First-principles data

## low-density amorphous InGaZnO4 (5.53 g/cm³), Ga atom (bonded to 4 O; 3.94 Å from the defect) at an O vacancy holding one H (charge +1; as H on metal; the missing O was bonded to 2 In and 1 Zn; nearest metals In at 2.1 Å, In at 2.1 Å, Zn at 2.7 Å, Zn at 3.6 Å and Zn at 3.6 Å)
LAK on r²SCAN geometries results
remark: such values missed their lab check; a learned potential made the glass
NQCC C_Q for Ga-71: -24.0 MHz

## amorphous Ga2O3, Ga atom (bonded to 4 O and 1 H; to 5 O without the defect; 2.17 Å from the defect) at interstitial H (charge -1; as H on metal; nearest metals Ga at 1.6 Å, Ga at 2.2 Å, Ga at 2.5 Å, Ga at 2.6 Å and Ga at 3.2 Å)
HSE06 on r²SCAN geometries results
remark: such values missed their lab check; a learned potential made the glass; usually not the lowest form at this charge; includes a lasting rearrangement of the glass
NQCC C_Q for Ga-71: 20.1 MHz

## amorphous In-Ga-O with In:Ga = 1:2, Ga atom (bonded to 4 O at 1.82 to 1.87 Å) (the higher in coupling of 2 such), non-defective cell, melt-quench realization 2
LAK on r²SCAN geometries results
remark: such values missed their lab check; a learned potential made the glass
NQCC C_Q for Ga-71: 12.7 MHz

## amorphous InGaZnO_x (In/Ga/Zn molar ratio 1/4/1), Ga atom (bonded to 4 O; 3.35 Å from the defect) at an O vacancy holding two H (charge +2; as one H on metal and a hydroxyl; the missing O was bonded to 1 In and 2 Ga; nearest metals Ga at 1.6 Å, Ga at 2.0 Å, In at 2.6 Å, Ga at 3.2 Å and Ga at 3.3 Å)
r2SCAN meta-GGA results
remark: such values missed their lab check; a learned potential made the glass
NQCC C_Q for Ga-71: -7.4 MHz
electric field gradient asymmetry parameter: 0.61

## amorphous In-Ga-O with In:Ga = 1:1, Ga atom (bonded to 5 O; to 4 O without the defect; 3.61 Å from the defect) at interstitial H (charge -1; as H on metal; nearest metals In at 1.7 Å, In at 2.0 Å, Ga at 3.2 Å, Ga at 3.5 Å and In at 3.5 Å)
r2SCAN meta-GGA results
remark: such values missed their lab check; a learned potential made the glass; usually not the lowest form at this charge; includes a lasting rearrangement of the glass
NQCC C_Q for Ga-71: -17.4 MHz
electric field gradient asymmetry parameter: 0.70

## amorphous In-Ga-O with In:Ga = 2:1, Ga atom (with a share of the trapped electrons; neighbours O at 1.84, 1.91 and 1.95 Å; nearest metal In at 2.92 Å; 2.02 Å from the defect) at an O vacancy (charge 0; the missing O was bonded to 1 In and 2 Ga; nearest metals Ga at 2.0 Å, In at 2.1 Å, Ga at 2.3 Å, In at 2.4 Å and In at 3.2 Å)
r2SCAN meta-GGA results
remark: such values missed their lab check; a learned potential made the glass
NQCC C_Q for Ga-71: -14.9 MHz
electric field gradient asymmetry parameter: 0.58

## amorphous Ga-Zn-O with Ga:Zn = 1:1, Ga atom (bonded to 4 O at 1.83 to 1.92 Å) (the higher in coupling of 2 such), non-defective cell, melt-quench realization 2
LAK on r²SCAN geometries results
remark: such values missed their lab check; a learned potential made the glass
NQCC C_Q for Ga-71: 18.6 MHz

## amorphous In-Ga-O with In:Ga = 3:1, Ga atom (bonded to 4 O; 3.79 Å from the defect) at an O vacancy holding one H (charge +1; as H on metal; the missing O was bonded to 3 In and 1 Ga; nearest metals In at 2.1 Å, In at 2.4 Å, In at 2.5 Å, Ga at 3.2 Å and Ga at 3.4 Å)
LAK on r²SCAN geometries results
remark: such values missed their lab check; a learned potential made the glass; includes a lasting rearrangement of the glass
NQCC C_Q for Ga-71: -9.6 MHz

## amorphous InGaZnO_x (In/Ga/Zn molar ratio 4/1/1), Ga atom (bonded to 5 O; 3.84 Å from the defect) at an O vacancy holding two H (charge 0; as two H on metals; the missing O was bonded to 2 In, 1 Ga and 1 Zn; nearest metals Ga at 2.0 Å, In at 2.4 Å, Zn at 2.4 Å, In at 2.5 Å and In at 3.2 Å)
r2SCAN meta-GGA results
remark: such values missed their lab check; a learned potential made the glass
NQCC C_Q for Ga-71: -16.5 MHz
electric field gradient asymmetry parameter: 0.50

## amorphous In-Ga-Zn oxide (In:Ga:Zn = 2:2:1), Ga atom (bonded to 4 O and 1 H; to 4 O without the defect; 2.11 Å from the defect) at interstitial H (charge -1; as H on metal; nearest metals In at 2.0 Å, Ga at 2.1 Å, In at 2.2 Å, Ga at 2.6 Å and Ga at 3.0 Å)
r2SCAN meta-GGA results
remark: such values missed their lab check; a learned potential made the glass; usually not the lowest form at this charge
NQCC C_Q for Ga-71: -15.8 MHz
electric field gradient asymmetry parameter: 0.36